Computed values

Task: estimate the SevenNet-l3i5 (machine-learned potential) result for the ZrCu2F8(101) surface (I422) (slab thickness = 4.7 Å).
Answer: surface energy 0.3 J/m2